Simulation summary

1. IrCoZn6 in Pmm2, #25, Ga substituting for Zn (site 1 of 4), on 1 of 24 sublattice sites: HSE12s (remark: doubtful: the cells may be in different spin or electronic states, so their differences needn't come from the stated change) electronic DOS in a window of about ±0.4 eV centered on the Fermi energy 0.318 states/eV per atom
2. Ti4CuBi2 in I4/mcm, (101) surface, 4.4 Å film: HSE06 (remark: doubtful: it includes the strain energy of another functional's geometry) surface energy σ 1.26 J/m2
3. InGa4NAs4 in R3m, (11-20) surface, 7.8 Å film: HSE06 calculated bandgap energy 1.55 eV
4. ScRuPtSn(100) in I-4m2, #119, 4.3 Å thick film: r2SCAN+SOC calculated bandgap energy 0.00 eV
5. Ca2VMnO7 in Cm, neutral O vacancy (site 4 of 5), 33-atom cell: r2SCAN+rVV10 calculated largest gap near EF 1.274 eV, calculated electronic gap between occupied and empty levels 1.274 eV
6. V3WO8 in Immm, #71: PET-OMat-S (machine-learned potential) B0 198 GPa
7. uranium nitride chloride (UNCl) in P4/nmm, #129, (100)-oriented surface, 3.8 Å thick film: HSE06 (remark: doubtful) conduction band minimum below the vacuum level 2.92 eV
8. Sr4Sb2N in I4/mmm, (100) surface, 5.0 Å film: r2SCAN surface energy σ 0.61 J/m2
9. Ag2CuAl2 in R-3m, (10-11) surface, 9.9 Å film: HSE06 electronic DOS in a window of about ±0.2 eV centered on the Fermi energy 0.279 states/eV per atom
10. Pd3PtS8 in C2/m: PBEsol electronic DOS in a window of about ±0.4 eV centered on the Fermi energy 0.540 states/eV per atom
11. ZrAg2(100) in I4/mmm, #139, 8.8 Å thick film: LDA E_vac − EF 4.30 eV
12. magnesium orthosilicate (Mg2SiO4) in Fddd, #70, (001)-oriented surface, 10.8 Å thick film: PBEsol conduction band minimum below the vacuum level 3.46 eV